DFT results

1. hexagonal Na3SmMn3O3(AsO4)3 [P6_3/m]: r²SCAN+U quadrupole coupling size (Mn) 17.2 MHz, highest NQR line (Mn) 4.55 MHz, field gradient Vzz (As) -7.33 ×10²¹ V/m², field gradient's asymmetry (As) 0.05, quadrupole coupling size (As) 55.1 MHz, highest NQR line (As) 27.6 MHz